DFT results

aqueous [Cd(NO₃)₂(H₂O)₄] complex, pentagonal bipyramidal, singlet, ligand bound by 3 O; ligand, in any protonation state: nitrate by ωB97M-V/SMD//B3LYP-D4 with no outer waters -> IAO charge on Cd 1.59 e, avg. IAO charge on a bound NO₃ ligand -0.89 e, ⟨q_IAO⟩ of the H₂O ligands 0.05 e, highest IAO charge on any H atom 0.433 e
[Cd(C₅H₇O₂)(H₂O)₅]+ in aqueous media, pentagonal bipyramidal, singlet, ligand bound by 2 carbonyl O; ligand, in any protonation state: acetylacetonate by ωB97M-V/SMD//B3LYP-D4 with no outer waters -> IAO charge on Cd 1.59 e, intrinsic atomic orbital charge on the acetylacetonate ligand -0.79 e, ⟨q_IAO⟩ of the H₂O ligands 0.04 e, highest IAO charge on any H atom 0.430 e
CdCl₃(OH)²⁻ (aq), tetrahedral, singlet by ωB97M-V/SMD//B3LYP-D4 with no outer waters -> IAO charge on Cd 1.44 e, average IAO charge per Cl ligand -0.86 e, sum of IAO atomic charges over the OH ligand -0.87 e, highest IAO charge on any H atom 0.363 e
[Cd(NH₂OH)₂(H₂O)₅]2+ cation in aqueous media, distorted pentagonal bipyramidal, singlet, ligand bound by 1 O on N and 1 amine N, protonated at O on N and amine N; ligand, in any protonation state: hydroxylamine by ωB97M-V/SMD//B3LYP-D4 with no outer waters -> IAO charge on Cd 1.57 e, avg. IAO charge on a bound NH₂OH ligand 0.09 e, ⟨q_IAO⟩ of the H₂O ligands 0.05 e, highest IAO charge on any H atom 0.433 e
aqueous [Cd(C₆H₄O₂)(H₂O)₃] complex, distorted square pyramidal, singlet, ligand bound by 2 phenolic O; ligand, in any protonation state: catecholate by ωB97M-V/SMD//B3LYP-D4 with no outer waters -> IAO charge on Cd 1.57 e, intrinsic atomic orbital charge on the catecholate ligand -1.75 e, ⟨q_IAO⟩ of the H₂O ligands 0.06 e, highest IAO charge on any H atom 0.433 e